DFT results

When the reaction O-H* + PCl3 → O-PCl2* + HCl on amorphous SiO$_2$ surface bearing 4.1 OH groups per nm² (supercell area 1.45 nm², p$_{gas}$ = 10 Pa) is calculated with transition-state theory on HSE06-D3(BJ)//r2SCAN+rVV10 (remark: r2SCAN+rVV10 missed its lab check on sticking probabilities; one patch of a glass that a learned potential made; the slab has a lower form), the Arrhenius activation energy E$_a$ with the adsorbed state as initial state, T = 250 °C is 1.63 eV, the log10 of the first-order rate constant for reaction of the adsorbed species, in s⁻¹, at 250 °C is -3.4, the log k$_b$ (base 10, backward reaction, s⁻¹) at 250 °C is -1.5 and the log10 of the reactive sticking probability at 250 °C is -13.2.
We ran ωB97M-V//r2SCAN+rVV10 on H adsorbed on the clean m-HfO$_2$(001) surface (θ = 0.95 nm⁻²) (remark: not checked against measurements; the surface is metastable, as it has a lower form) and found that its E$_{ad}$ (negative values indicate attraction to the surface) is -1.41 eV and its adsorption energy relative to ½ H$_2$ is 0.94 eV.
We ran HSE06-D3(BJ)//r2SCAN+rVV10 with a CCSD(T) cluster correction on the reaction CH3* + H* → CH4(g) (recombinative desorption) at two neighbouring rebonded atoms at a step's foot (Si-CH3 and Ge-H) on Si(001)-(2×1) with SB steps having rebonded edges and Cl passivation away from the reaction site (A = 4.73 nm² per surface cell) (remark: not checked against measurements) and found that its reaction energy to the adsorbed products, before desorption is 1.81 eV.
When Sn-doped GaN (P63mc, 2.08% of Ga sites substituted, 9.2×10²⁰ cm⁻³) (non-SOC calculation, ordered array of neutral impurities, host at its undoped r2SCAN lattice constants) is calculated with DFT-r2SCAN (remark: the same calculation in HSE06 missed its lab check), the Burstein–Moss shift of the undoped host at the same electron concentration in the rigid-band approximation is 1.330 eV, the electron effective mass from the plasma frequency (undoped host, rigid bands, same n) is 0.420 m0 and the bare plasma energy for the same number of electrons in the rigid bands of the undoped host is 1.73 eV.
When tetragonal (P42/nmc) Hf0.5Zr0.5O2 with Al on 6.25% of the cation sites and compensating vacancies on 1.56% of the O sites (clamped to the polar phase's (111) plane at 0% biaxial strain, in its own lowest orientation, one quasi-random Hf15Zr15Al2O63 cell) is calculated with DFT (LDA) (remark: not checked against measurements; the tetragonal cell is distorted, and is tetragonal only on average), the smallest pseudocubic lattice constant is 5.018 Å, the b$_{pc}$ (a$_{pc}$ ≤ b$_{pc}$ ≤ c$_{pc}$) is 5.026 Å and the largest of the three pseudocubic cell lengths is 5.120 Å.
When HfCl4 adsorbed on a full inhibitor layer of pyridine (bound by pyridine → C5H4N* + ½ H2; 4.7 per nm²), less one molecule per cell, on W (110), bare (A = 1.48 nm² per cell) is calculated with rev-vdW-DF2//r2SCAN+rVV10 (remark: not checked against measurements; the inhibitors move aside, over an unknown barrier), the non-dissociative adsorption energy (negative if bound) is -2.39 eV.
We ran scalar-relativistic PBE0 on the Mg + Ru system (two neutral atoms in free space) (head-on impact, CM-frame energies, lowest electronic state obtained) (remark: not checked against measurements) and found that its r$_{min}$ at 1000 eV is 0.504 Å and its r$_{min}$ at 3000 eV is 0.3346 Å.
When the N + Ni system (two neutral atoms in free space) (lowest electronic state located, positive if the negative end points away from Ni) is calculated with scalar-relativistic r2SCAN, the electric dipole moment μ(r = 0.125 Å) is -0.87 D, the electric dipole moment μ(r = 0.15 Å) is -0.23 D, the electric dipole moment μ(r = 0.2 Å) is 0.33 D, the electric dipole moment μ(r = 0.25 Å) is 0.15 D, the electric dipole moment μ(r = 0.3 Å) is -0.28 D and the electric dipole moment μ(r = 0.35 Å) is -0.81 D.
When the reaction Si (adatom) + In (top layer) → Si (top layer) + In (adatom) (incorporation of an adatom) on clean InN(11-20) (1.40 nm² cell) is calculated with rev-vdW-DF2//r2SCAN+rVV10 (remark: not checked against measurements; includes a rearrangement of the surface), the incorporation energy (negative if favorable) is -2.97 eV.
When a surface Ru atom (bonded to 6 Al and 4 Ru, and to Cl of the adsorbate; level with the adsorbate-free surface's top heavy atom; one of 3 alike) beside reacted SnCl4 (split into Cl2Sn (on Ru) and 2 × Cl (on Al and Ru)) on bare RuAl(110) (coverage 1.00 per nm²) is calculated with r2SCAN ΔSCF on r2SCAN+rVV10 geometries (remark: its lab check passed, but had no case like this; its calibration, in a metal, may not carry over; other products may be lower), the Ru 3d5/2 core-level binding energy relative to E$_F$ (calibrated against one experimental peak) is 278.64 eV.
We ran rev-vdW-DF2 on H$_2$O$_2$(ads) → OOH(ads) + H(ads) on the Ir(111) surface (remark: this method missed its lab check; further bonds break past the saddle) and found that its activation energy from the adsorbed reactant is 0.55 eV and its transition-state level on the energy profile, with the gas-phase reactant as zero is -0.11 eV.
We ran PBE0-D3(BJ)/SMD//B3LYP-D4 on aqueous Si–N bond cleavage in SiF$_3$-NHSiH$_3$ (Si3N4 cluster model) by H2O with the assistance of H$_2$SO$_4$ (3 extra explicit H2O, [preassociated etchant] = 1 M, associative mechanism) (remark: this method missed its lab check; rough, as its top isn't a saddle; ωB97M-V's Si-N barriers are far below those from measured etch rates) and found that its Gibbs free energy barrier at 25 °C (largest rise from the reactants or any preceding minimum) is 48.1 kJ mol⁻¹ and its log10(k$_{Eyring}$/s⁻¹) per bond at 25 °C with 1 mol/L pre-associated etchant is 4.4.
When the antipolar Pbca phase of HfO$_2$ with 6.25% Ce substitution on the cation sublattice (epitaxial constraint: polar phase (001), biaxial strain -1%, orientation of lowest energy for this phase, 1 SQS, Hf$_{30}$Ce$_2$O$_{64}$) is calculated with DFT-PBEsol (remark: not checked against measurements), the energy relative to the polar o-phase (Pca2_1) film is -17.1 meV per formula unit.
When an extra O atom in amorphous WSi2 (mean over cells, no tunneling) is calculated with r2SCAN + harmonic transition-state theory (remark: not checked against measurements; the glass itself settled at a site, which makes this unsure; for H in metallic glasses such barriers are mostly above the measured ones; a learned potential made the glass; may be off by several orders of magnitude), the log10 diff. coeff. (m²/s) at 25 °C is -48.5, the log10 diff. coeff. (m²/s) at 100 °C is -40.1 and the log10 diff. coeff. (m²/s) at 400 °C is -25.2.
When a scandium-on-magnesium substitution (ScMg) in B1 magnesium oxide is calculated with r2SCAN with HSE06 band edges (remark: a further charge may be stable; this method missed its lab check), the max. stable charge state q is 1 e and the lowest charge state that is stable is 0.00 e.
We ran RPBE//rev-vdW-DF2 on the reaction Al(CH3CH(CH2)CH3)(EtCp)* → Al(CH3CH(CH2)CH3)* + (EtCp)* on Al/Ni-terminated NiAl(110) (remark: this method puts whole depositions too far uphill) and found that its energy change of the surface reaction, each species adsorbed on its own is 0.05 eV.
When CH$_3$CCH* on Si-terminated CoSi$_2$(111) is calculated with r2SCAN+rVV10//rev-vdW-DF2 (remark: the same calculation in rev-vdW-DF2 missed its lab check on binding energies), the harmonic free energy of adsorption at 10 Pa and 200 °C is -1.31 eV, the harmonic free energy of adsorption at 10 Pa and 300 °C is -1.04 eV and the harmonic free energy of adsorption at 10 Pa and 400 °C is -0.76 eV.
We ran HSE06 on r2SCAN geometries on 4H-SiC (P63mc) with In on 2.08% of the C sites (1.0×10²¹ cm⁻³) (periodic array of neutral dopants, site beside 4 Si (hexagonal), at the undoped r2SCAN lattice, site symmetry 3m, no spin-orbit coupling) (remark: not checked against measurements; another form is close in energy, and other methods may prefer it) and found that its calculated center of gravity of the majority-spin in-gap impurity band relative to the valence-band maximum is 1.36 eV, its calculated lower edge of the majority-spin in-gap impurity band relative to the VBM is 1.23 eV, its calculated height of the majority-spin in-gap dopant band top above the VB edge is 1.48 eV, its occupancy of the majority-spin in-gap impurity band is 100 %, its fraction of the majority-spin in-gap impurity band localized on In is 31 % and its weight on the first coordination shell of In of the majority-spin impurity band (IB) within the bandgap is 25 %.
We ran DFT-HSE06 on a phosphorus self-interstitial (P$_\text{i}$) in ZB indium phosphide (+2 charge state, S = 1/2, near-C3v symmetry) (remark: this charge is never the stable one) and found that its spin population summed over all In atoms is 0.14 electrons and its spin population summed over all P atoms is 0.86 electrons.
When lone manganese atom on a free-standing one-layer 1T-SnS$_2$ membrane with one missing S atom in the top face (at the site of strongest binding) is calculated with r2SCAN+rVV10 (remark: a lower state that displaces an atom of the sheet isn't counted), the height relative to the layer mid-plane (negative below) is -0.69 Å, the Mn Bader charge is 1.19 e, the local magnetic moment on the Mn atom from Hirshfeld partitioning is 4.34 μ_B, the net magnetic moment (spin) is 5 μ_B and the distance of closest approach between Mn and S atoms is 2.37 Å.
We ran PBEsol on r2SCAN+rVV10 geometries on a freestanding (001)-oriented brookite (Pbca) TiO$_2$ film 6 cation layers thick (planes indexed using lattice constants 9.2, 5.4, 5.1 Å, after adsorption of 7 H$_2$O on each face of the 50 Å² cell) (remark: not checked against measurements; these methods wrongly put other TiO2 phases below rutile) and found that its energy with respect to bulk rutile (P42/mnm) and gas-phase H$_2$O at 0 K is -301.1 meV per cation and its energy of the bulk counterpart above bulk rutile (P42/mnm) is -41.9 meV per cation.
When Y-doped antipolar orthorhombic Pbca ZrO$_2$ with 12.5% Y on the cation sites and 3.12% charge-compensating O vacancies on the O sites (fully relaxed, single Zr$_{28}$Y$_4$O$_{62}$ SQS) is calculated with DFT-PBEsol (remark: not checked against measurements; a more distorted form of the stress-free polar phase is lower), the energy above the polar orthorhombic phase (Pca2_1) is -15.0 meV per formula unit.
We ran ωB97X-D3(BJ) on gaseous Ag(allyl) (name: (allyl)silver) and found that its shortest central atom–ligand distance d(Ag–C) is 2.113 Å and its longest Ag–C distance from the central atom to a ligand is 3.874 Å.
We ran LAK + Landauer transport on N at the Σ3 (111)[1-10] symmetric tilt grain boundary (coherent twin) in fcc Cu (interstitial, 1.51 solute atoms per nm²) (remark: the same calculation in r2SCAN missed its lab check on pure metals' clean boundaries; may not be converged) and found that its increase in resistance-area product over the clean boundary is 0.241 fΩ m², its resistance-area product is 0.267 fΩ m², its mean electron reflection probability is 22.9 % and its Landauer conductance per unit cross-sectional area is 0.8589 ×10¹⁵ S/m².